Computed values

Crystal; Symmetry; Case; Method; Calculated Eg [eV]
LuGa2AlO6; R3; R3 order with 54% unlike pairs; DFT (PBE); 3.27